Calculated properties

Q: What does DFT-PBEsol give for the W₂Mo (010) surface (Fmmm, No. 69) (4.5 Å film)?
A: The density of states N(E) averaged over approximately E_F ± 0.2 eV is 1.070 states/eV per atom.

Q: What does DFT-PBE give for GaScAl₂O₆ (P2₁/c, No. 14)?
A: The ΔE_f is -2.64 eV atom⁻¹.

Task: estimate the PBE+D3(BJ) result for GeSSe (P2₁/m, No. 11).
Answer: volume 20.7 A^3/atom

Task: estimate the MS2 result for MoSn₂S₆ (R3̄, No. 148) (remark: doubtful: it includes the strain energy of another functional's geometry).
Answer: ΔE_f -0.45 eV atom⁻¹

Task: estimate the DFT (LDA) result for the wurtzite InN (101̄0) surface (P6₃mc, No. 186) (12.2 Å film).
Answer: electron affinity χ 5.26 eV
Measurements on InN (P63mc) find an electron affinity of 5.8 eV (approximate value).

Task: estimate the DFT-PBE result for Si₃Ge₅ (P4̄3m, No. 215).
Answer: volume 22.6 A^3/atom

Task: estimate the RPBE result for the (110) surface of antifluorite Li2S (Fm-3m) (4.0 Å film) (remark: doubtful: it includes the strain energy of another functional's geometry).
Answer: surface formation energy 0.51 J m⁻²

Task: estimate the DFT-PBEsol result for a (010) film of TiMo (about 12 Å thick ({110} on the underlying cubic axes), with Ni for the outermost Ti).
Answer: calculated energy gap 0.00 eV

Task: estimate the DFT-PBE result for the LaAl₂Pb₂ (101̄1) surface (P3̄m1, No. 164) (10.9 Å film).
Answer: surface formation energy 0.58 J m⁻²

Q: What does DFT-PBE give for the GeSiN₂O (001) surface (P2₁, No. 4) (4.8 Å film)?
A: The electron affinity χ is 3.99 eV.

Q: What does DFT-PBE give for BaSrIn₂O₅ (Cm, No. 8)?
A: The crystal density is 5.806 g cm⁻³, the mean nearest-neighbour distance is 2.214 Å, the lattice parameter a is 8.626 Å, the lattice constant b is 16.44 Å, the unit-cell parameter c is 5.997 Å and the lattice parameter β (conventional cell) is 134.0 °.

Task: estimate the MACE-MPA-0 (machine-learned potential) result for Ni₂GeSi (Pmc2₁, No. 26).
Answer: compression modulus 148 GPa